Calculated properties

monoclinic hafnium dioxide, Cu_i–Lu_Hf pair, charge -1, spin 1/2, about C1 symmetry
functional: PBEsol on HSE06 geometries
remark: this charge is never the stable one
integrated spin density summed over all Cu sites: 0.26 electrons
integrated spin density summed over all Hf sites: 0.36 electrons
integrated spin density summed over all Lu sites: 0.00 electrons
integrated spin density summed over all O sites: 0.38 electrons